At the r2SCAN meta-GGA level, Al2CuLi in P-3m1 shows an atomic volume of 14 Å^3/atom.
According to HSE06 hybrid DFT, Be4S5Zn in Cm has a heat of formation of -1.1 eV atom⁻¹.
At the r2SCAN meta-GGA level, NaSnBr3 in P63 shows a r2SCAN electronic dielectric constant of 4.34.
According to r2SCAN meta-GGA, AuSb7Te in P3m1 has a crystal density of 7.43 g/cm³, an atomisation energy per atom of 2.61 eV atom⁻¹ and an electronic density of states at the Fermi level N(EF) of 0.398 per eV per atom.
At the DD-r²SCANH with spin-orbit coupling level, RbTaO3 (rubidium tantalate) in R3m shows a DD-r²SCANH Eg(min. direct) − Eg(fundamental) of 0.56 eV.
According to r2SCAN meta-GGA, CsHTe·H2O in Cm has an atomic volume of 24 Å^3/atom.
According to HSE06 hybrid DFT, chalcopyrite silver indium sulfide in I-42d has a heat of formation of -0.6 eV atom⁻¹.
According to r²SCAN+rVV10, As2K2Sn in Ibam (temperature: 300) has a largest eigenvalue of κ_lat (r2SCAN, phonon BTE, T = 300 K) of 1.17 W/(m K), an average lattice thermal conductivity κL at 300 K without isotope scattering (Boltzmann transport equation, r2SCAN) of 0.84 W/(m K), a 4-phonon to total scattering rate ratio for heat-carrying modes (phonon BTE, r2SCAN, 300 K) of 19 % and a phonon MFP at 50% of cumulative κL at 300 K from the Boltzmann transport equation with r2SCAN of 11.1 nm.
According to r²SCAN+rVV10, GeMgO4Pb in Pnma has a crystal density of 6.16 g/cm³, an energy relative to competing phases of 55 meV per atom and an atomisation energy per atom of 4.96 eV atom⁻¹.
At the G0W0@r²SCAN level, ZnCrO4 (zinc chromate) in Cmcm (start: r²SCAN) shows a lowest direct Eg^QP (G0W0 from r2SCAN) of 3.85 eV and a lowest direct bandgap relative to the fundamental bandgap (one-shot GW from r2SCAN) of 0.00 eV.
According to r²SCAN+rVV10, Pd5SeTl in P4/mmm has a heat of formation of -0.1 eV atom⁻¹.
At the optB86b-vdW level, (NOF2)(BF4) in Cm shows a heat of formation of -1.6 eV atom⁻¹.